Simulation summary

Formula  Case  Method  Remark  Enthalpy of mixing from the two-dimensional end members Nb3SnS8 and Nb3SnSe8 of the same structure type [meV atom⁻¹]
Nb3S3Se5Sn  two-dimensional (2D) nanosheet  WC  doubtful: it includes the strain energy of another functional's geometry  7.029